Calculated properties

Task: estimate the SevenNet-l3i5 (machine-learned potential) result for WV2 (space group Fd-3m).
Answer: formation energy 0.05 eV per atom

Task: estimate the vdW-DF2 result for strontium triarsenide (space group C2/m).
Answer: formation energy -0.58 eV per atom

Q: What does DFT (PBEsol) give for CdZnSe2 (space group P63mc)?
A: The formation energy is -0.59 eV per atom.

Task: estimate the DFT-LDA result for BiSb3P4Te4 (space group P1).
Answer: formation energy 0.15 eV per atom

Q: What does AM05 give for Rh2Ga2Ge (space group P-3m1)?
A: The formation energy is -0.52 eV per atom.

Task: estimate the r2SCAN meta-GGA result for ZrAg5Sb (space group P4/mmm).
Answer: formation energy 0.18 eV per atom

Q: What does DFT-LDA give for Zr3S3Se2Te (space group Cm) (remark: doubtful: it includes the strain energy of another functional's geometry)?
A: The formation energy is -1.49 eV per atom.

Q: What does DFT (PBEsol) give for Y3GaSe2 (space group Immm)?
A: The formation energy is -1.50 eV per atom.